Within PBEsol, V₂Al in I4/mmm is found to have an elastic tensor component C13 of 102.0 GPa, an elastic tensor component C33 of 245.9 GPa, an elastic tensor component C44 of 123.3 GPa, a Voigt-Reuss-Hill Poisson ratio ν_VRH of 0.246, a longitudinal wave speed cL in a polycrystal of 7.488 km/s and a transverse sound velocity vt of the polycrystalline aggregate of 4.346 km/s. Within BLYP+D3(BJ)-ATM, Ba2PtH4 in I4/mmm is found to have an elastic tensor component C13 of 22.50 GPa, an elastic tensor component C33 of 59.56 GPa, an elastic tensor component C44 of 6.08 GPa, a Voigt-Reuss-Hill Poisson ratio ν_VRH of 0.342, a longitudinal wave speed cL in a polycrystal of 2.901 km/s and a transverse sound velocity vt of the polycrystalline aggregate of 1.422 km/s.